Computed values

Crystal & Space group & System & Functional & Remark & Work function [eV] \\
\hline
Pt2SnBi & Pmmn & (100) surface, 8.4 Å film & WC & - & 4.35 \\
Hf2TlC MAX phase & - & (10-10)-oriented surface, d_slab = 5.7 Å & GGA-PBEsol & - & 4.04 \\
Zr2Ge & - & slab model of the (100) surface, thickness ~10 Å, Hf replacing the outermost Zr atoms & GGA-PBEsol & - & 3.82 \\
La3FeAu & C2/m & (010)-oriented surface, d_slab = 5.7 Å & HISS & - & 2.53 \\
Sr2Ag2In & - & slab model of the (101) surface, thickness t ≈ 9 Å (ordered-cell indices), Ba substitution at the outermost Sr sites & HISS & - & 2.38 \\
PdAl & P213 & (110) surface, 6.9 Å film & optB88-vdW & - & 4.59 \\
PdAuCuSn2 & - & slab model of the (11-20) surface, thickness t ≈ 9 Å (ordered-cell indices), Sb substitution at the outermost Sn sites & GGA-PBEsol & - & 4.57 \\
La2RhPtP2 & P-6m2 & (11-20) surface, 4.1 Å film & GGA-PBEsol & - & 3.84 \\
Pd3Cu2 & P4/mmm & (001) surface, 9.0 Å film & r²SCAN & - & 5.05 \\
Sc3GeS2 & - & slab model of the (001) surface, approx. thickness: 11 Å, orientation: {110} (parent cubic basis), substitution: Ga for outermost Sc & r²SCAN & - & 4.98 \\
Sc4RhPd2Ga & R-3m & (10-10)-oriented surface, d_slab = 6.7 Å & r²SCAN & - & 3.44 \\
LaNbPO & P4/nmm & (100)-oriented surface, d_slab = 12.0 Å & HSE & - & 3.46 \\
Ta4NbMo5 & P4/mmm & (110) surface, 6.8 Å film & vdW-DF2 & - & 4.37 \\
ordered TiNiGe0.5Si0.5 & Pmc21 & (010)-oriented surface, d_slab = 14.0 Å & r2SCAN+rVV10 & - & 4.01 \\
LaZn2GaGe & Imm2 & (010)-oriented surface, d_slab = 4.3 Å & GGA-PBEsol & - & 4.28 \\
Pd4AuSn & C2/m & (110) surface, 7.1 Å film & GGA-PBEsol & - & 4.88 \\
ZrMoGe & Pnma & (100)-oriented surface, d_slab = 10.5 Å & HSE & - & 2.88 \\
HfTaSe & P4/nmm & two-dimensional structure, layer count 3 & HSE03 & - & 4.00 \\
Ti3W2Zn & - & (110) film, about 9 Å thick, with Hf for the outermost Ti & HSE & - & 4.54 \\
Pd4Te & P-421c & (001)-oriented surface, d_slab = 14.4 Å & HSE & - & 4.86 \\
Y3Sc2InN6 & C2/m & (100)-oriented surface, d_slab = 5.0 Å & GGA-PBEsol & - & 3.11 \\
PdAg5 & Cmmm & (100)-oriented surface, d_slab = 8.1 Å & HSE & - & 4.30 \\
CoNiCu6 & P3m1 & (11-20)-oriented surface, d_slab = 3.7 Å & HSE & - & 4.19 \\
Ni6Zn2C & Fm-3m & (111)-oriented surface, d_slab = 16.6 Å & vdW-DF2 & - & 5.43 \\
Nb2MoGa2 & P4/mbm & (101)-oriented surface, d_slab = 6.2 Å & HISS & - & 3.87 \\
FeCo2Ni2 & R3m & (11-20) surface, 6.1 Å film & r²SCAN & - & 4.26 \\
RhCo2 & P4/nmm & (100) surface, 5.2 Å film & AM05 & - & 4.26 \\
SrCa3Zn2 & P4/mmm & (110) surface, 10.5 Å film & r²SCAN & - & 2.85 \\
AgInSn3 & C2/m & (110)-oriented surface, d_slab = 12.7 Å & r²SCAN & - & 4.21 \\
GaAl2PAs2 & Immm & (001) surface, 5.7 Å film & HSE & doubtful & 4.76 \\
Pt2B & Fddd & (010)-oriented surface, d_slab = 4.3 Å & MS1 & - & 5.65 \\
MgRuIrGe & F-43m & (110)-oriented surface, d_slab = 4.3 Å & DFT-LDA & - & 4.19 \\